Computed values

## α-cristobalite SiO2(101) with 4.9 single silanols per nm², adsorbed product of the step O-Zr(NMe2)3* + H2O → O-Zr(NMe2)2(OH)* + HNMe2 (earlier: Zr(NMe2)4 binds at O-H and loses NMe2 as HNMe2), coverage 0.61 per nm²
r²SCAN on r²SCAN+rVV10 geometries results
remark: the product may have lower forms
ΔVL on adsorption with respect to the adsorbate-free substrate: -0.69 eV

## hydroxylated α-Al<sub>2</sub>O<sub>3</sub> (0001) facet with bridge-bonded OH at a surface concentration of 15.3/nm², intact adsorbed BF3, adsorbed at a surface density of 0.73 × 10¹⁴ per cm²
r²SCAN on r²SCAN+rVV10 geometries results
ΔVL on adsorption with respect to the adsorbate-free substrate: 0.88 eV

## hydroxylated monoclinic HfO2(-111), with 2.3 terminal OH and 2.3 bridging OH per nm², intact adsorbed BuPO3H2, coverage 0.76 per nm²
r²SCAN on r²SCAN+rVV10 geometries results
remark: at best metastable, as a reacted form is lower
ΔVL on adsorption with respect to the adsorbate-free substrate: -0.23 eV

## bare amorphous InGaZnO4, reacted BCl3 (split into BCl2 (on O and Zn) and Cl (on Ga)), coverage 0.86 per nm²
r²SCAN on r²SCAN+rVV10 geometries results
remark: one small patch, and a learned potential made the glass; other products may be lower
ΔVL on adsorption with respect to the adsorbate-free substrate: 0.06 eV

## Si(100)-(2×1), with one OH and one H on each dimer, and every OH on the same side of the row, reacted HBr (split into Br (with no bond to the surface) and H (on O)), coverage 0.85 per nm²
r²SCAN on r²SCAN+rVV10 geometries results
remark: other products may be lower
ΔVL on adsorption with respect to the adsorbate-free substrate: 0.49 eV